## monoclinic Ta2CrMo2Fe (C2/m, no. 12)
SevenNet-0 (machine-learned potential) results
G_VRH: 46.23 GPa
modulus of elasticity (Hill average): 129.0 GPa
highest zone-center phonon frequency of the computed cell: 280.6 cm-1
ΔH_mix relative to Ta2Cr3Fe (R-3m) and Ta2Mo3Fe (R-3m): 19.14 meV per atom
Poisson's ratio (Hill): 0.395
polycrystalline longitudinal elastic wave velocity vl: 4.712 km/s

## tetragonal Ir2Co3 (I4/mmm, no. 139)
PET-OMat-S (machine-learned potential) results
G_VRH: 135.6 GPa
modulus of elasticity (Hill average): 338.2 GPa
C11: 429.2 GPa
C12: 100.3 GPa
C13: 167.1 GPa
C33: 292.2 GPa

## monoclinic Au4In4Sn3Bi (Pm, no. 6)
PET-MAD-S 1.6 (machine-learned potential) results
G_VRH: 7.92 GPa
modulus of elasticity (Hill average): 22.80 GPa
highest zone-center phonon frequency of the computed cell: 148.6 cm-1
Poisson's ratio (Hill): 0.440
polycrystalline longitudinal elastic wave velocity vl: 2.698 km/s
S-wave velocity of the polycrystalline material: 0.886 km/s

## orthorhombic Co7CuAg2 (Amm2, no. 38)
PET-OMat-S (machine-learned potential) results
G_VRH: 39.03 GPa
modulus of elasticity (Hill average): 106.5 GPa
highest zone-center phonon frequency of the computed cell: 273.1 cm-1
ΔH_mix relative to Co7Ag3 (Amm2) and Co7Cu3 (Amm2): -16.30 meV per atom
Poisson's ratio (Hill): 0.364
polycrystalline longitudinal elastic wave velocity vl: 4.480 km/s

## rhombohedral BaVF6 (R-3, no. 148)
PET-OMat-S+D3(BJ) (machine-learned potential) results
remark: doubtful: the cell is unstable against strain in DFT
G_VRH: 20.75 GPa
modulus of elasticity (Hill average): 53.74 GPa
C11: 74.66 GPa
C12: 29.85 GPa
C13: 20.08 GPa
C33: 106.1 GPa

## monoclinic BiSb3S6 (P21/m, no. 11)
GGA-PBEsol results
G_VRH: 16.60 GPa
modulus of elasticity (Hill average): 43.15 GPa
Poisson's ratio (Hill): 0.300

## orthorhombic Lu4CS3 (Cmmm, no. 65)
PET-OMAD-S (machine-learned potential) results
G_VRH: 51.38 GPa
modulus of elasticity (Hill average): 130.9 GPa
highest zone-center phonon frequency of the computed cell: 425.8 cm-1
Poisson's ratio (Hill): 0.274
polycrystalline longitudinal elastic wave velocity vl: 4.201 km/s
S-wave velocity of the polycrystalline material: 2.344 km/s

## Co2AgAl4 (R3m)
EAM (force field) results
remark: doubtful: it relaxed to a cell whose proportions differ from the given one's by over 8%
G_VRH: 41.95 GPa
modulus of elasticity (Hill average): 110.7 GPa
C11: 175.5 GPa
C12: 81.27 GPa
C13: 65.85 GPa
C33: 150.0 GPa